First-principles data

Formula, Space group, measured, Theory, Remark, Energy of formation [eV/atom]
HgZnSn2Bi4, "I-4, #82", -, LDA, -, 0.1
strontium carbonate (SrCO3), "Imm2, #44", SrCO3 (Pnma): formation enthalpy = -1235 kJ/mol, r2SCAN, -, -2.4
LaCu4Zn2, I4/mmm, -, AM05, doubtful: it includes the strain energy of another functional's geometry, -0.2
Zn2Si, "Immm, #71", -, PBEsol, -, 0.2
Cs2ScAlTe4, "C2, #5", -, PET-OMAD-S (machine-learned potential), -, -1.0
Mo2AlRh, Cmmm, -, SCAN, -, -0.2
HgWN2, P63/mmc, -, GAM, -, 0.7
Cs2PdH4, "P42/mnm, #136", -, PBEsol, -, -0.3